Computed values

## NiAs-type NiBi(11-20) surface, d_slab = 6.2 Å
DFT (r2SCAN) results
work function: 4.41 eV

## Ba2CuO3 (Immm), (001) surface, 19.5 Å film
LDA+U results
work function: 2.20 eV